Calculated properties

crystal; symmetry; system; method; result
hexagonal C4 Hf3 Nb1; P6₃/mmc, No. 194; -; PBEsol; "surface energy of the most stable facet and termination 2.53 J/m2; work function of the most stable termination of the lowest-energy surface 3.43 eV"
Sc8C5H3; P-4m2; -; PBEsol; "surface energy of the most stable facet and termination 1.12 J/m2; work function of the most stable termination of the lowest-energy surface 2.91 eV"
NdCoSi; P4/nmm; -; r2SCAN+rVV10; "surface energy of the most stable facet and termination 0.67 J/m2; work function of the most stable termination of the lowest-energy surface 2.50 eV"
trigonal K1 La7 Pt2 Rh2 Te6; P3̄m1, No. 164; -; r2SCAN+rVV10; "surface energy of the most stable facet and termination 0.54 J/m2; work function of the most stable termination of the lowest-energy surface 1.26 eV"
Ba2Y2Sc6In2Al2O3; I4/mmm; -; r²SCAN; "surface energy of the most stable facet and termination 0.24 J/m2; work function of the most stable termination of the lowest-energy surface 1.70 eV"
CaHf2N3; P-3m1; -; r²SCAN; "surface energy of the most stable facet and termination 1.36 J/m2; work function of the most stable termination of the lowest-energy surface 1.74 eV"
trigonal Hf5 La1 N24 Sc18; P3̄m1, No. 164; -; r²SCAN; "surface energy of the most stable facet and termination 1.26 J/m2; work function of the most stable termination of the lowest-energy surface 1.90 eV"
Rb3Y18Sn4Se17; Cm; -; r²SCAN; "surface energy of the most stable facet and termination 0.65 J/m2; work function of the most stable termination of the lowest-energy surface 3.26 eV"
tetragonal Ba1 N6 Pa1 W2; P4/mmm, No. 123; -; r2SCAN+rVV10; "surface energy of the most stable facet and termination 0.64 J/m2; work function of the most stable termination of the lowest-energy surface 1.21 eV"
tetragonal Cs1 Sc2 Te2 Th1; P4/mmm, No. 123; -; r²SCAN; "surface energy of the most stable facet and termination 0.20 J/m2; work function of the most stable termination of the lowest-energy surface 2.03 eV"
hexagonal Ca7 Pt3; P6₃mc, No. 186; element: Pt; r²SCAN; "surface energy of the most stable facet and termination 0.57 J/m2; work function of the most stable termination of the lowest-energy surface 2.83 eV; platinum share of the lowest-energy facet viewed down the surface normal 18 %"
hexagonal Be5 Hf3 Si1; P6̄m2, No. 187; element: Si; r²SCAN; "surface energy of the most stable facet and termination 2.23 J/m2; work function of the most stable termination of the lowest-energy surface 3.31 eV; silicon share of the lowest-energy facet viewed down the surface normal 0.00 %"
orthorhombic Ba1 La1 Pd2; Pmmn, No. 59; -; r²SCAN; "surface energy of the most stable facet and termination 0.25 J/m2; work function of the most stable termination of the lowest-energy surface 1.88 eV"
CsTi9C6O6; C2/m; -; r²SCAN; "surface energy of the most stable facet and termination 0.21 J/m2; work function of the most stable termination of the lowest-energy surface 1.83 eV"
cubic Ir1 Nb3; Pm3̄n, No. 223; -; r²SCAN; "surface energy of the most stable facet and termination 2.72 J/m2; iridium share of the lowest-energy facet viewed down the surface normal 22 %"
B1 TiC; -; -; r²SCAN; "surface energy of the most stable facet and termination 1.78 J/m2; work function of the most stable termination of the lowest-energy surface 4.61 eV"
Ba5Ta6O18; Pmmm; -; r²SCAN; surface energy of the most stable facet and termination 0.45 J/m2
tetragonal Si1 Ta3; P4₂/n, No. 86; -; r²SCAN; "surface energy of the most stable facet and termination 2.43 J/m2; silicon share of the lowest-energy facet viewed down the surface normal 33 %"
monoclinic Cr1 Cs1 Mn1 N4 Sr1; P2₁/m, No. 11; -; r²SCAN; surface energy of the most stable facet and termination 0.12 J/m2
tetragonal Al2 Ba1 La9 N8; P4mm, No. 99; -; PBEsol; "surface energy of the most stable facet and termination 0.60 J/m2; work function of the most stable termination of the lowest-energy surface 2.18 eV"
KZr5Se6; P-6m2; -; r²SCAN; "surface energy of the most stable facet and termination 0.57 J/m2; work function of the most stable termination of the lowest-energy surface 2.04 eV"
Ba4Zr27InPb4; P4/mmm; -; r²SCAN; "surface energy of the most stable facet and termination 0.19 J/m2; work function of the most stable termination of the lowest-energy surface 1.95 eV"
Y4ON3; P4/mmm; -; r²SCAN; "surface energy of the most stable facet and termination 1.08 J/m2; work function of the most stable termination of the lowest-energy surface 2.86 eV"
Nb3IrB4; P-6m2; element: Ir; r²SCAN; "surface energy of the most stable facet and termination 2.44 J/m2; work function of the most stable termination of the lowest-energy surface 4.37 eV; iridium share of the lowest-energy facet viewed down the surface normal 95 %"
tetragonal Ac2 La1 N6 V2; P4/nmm, No. 129; -; r²SCAN; "surface energy of the most stable facet and termination 0.62 J/m2; work function of the most stable termination of the lowest-energy surface 1.25 eV"
CsCu5AuP2; P4/mmm; -; r²SCAN; surface energy of the most stable facet and termination 0.32 J/m2
tetragonal N4 Sc4 Ti1; I4/m, No. 87; -; r²SCAN; "surface energy of the most stable facet and termination 1.37 J/m2; work function of the most stable termination of the lowest-energy surface 2.76 eV"
orthorhombic Al1 B5 Mn4; Cmcm, No. 63; -; r²SCAN; "surface energy of the most stable facet and termination 1.17 J/m2; work function of the most stable termination of the lowest-energy surface 4.21 eV; aluminum share of the lowest-energy facet viewed down the surface normal 88 %"
orthorhombic Ag42 Rb5; Cmmm, No. 65; -; r2SCAN+rVV10; "surface energy of the most stable facet and termination 0.11 J/m2; work function of the most stable termination of the lowest-energy surface 2.26 eV"
Ac6AsS5; P-3m1; -; r²SCAN; "surface energy of the most stable facet and termination 0.64 J/m2; work function of the most stable termination of the lowest-energy surface 1.85 eV"
tetragonal C1 La1 Si2 W2; P4/mmm, No. 123; -; r²SCAN; "surface energy of the most stable facet and termination 0.75 J/m2; work function of the most stable termination of the lowest-energy surface 2.40 eV"
orthorhombic Si2 Y3; Cmmm, No. 65; element: Si; r²SCAN; "surface energy of the most stable facet and termination 0.85 J/m2; work function of the most stable termination of the lowest-energy surface 2.31 eV; silicon share of the lowest-energy facet viewed down the surface normal 47 %"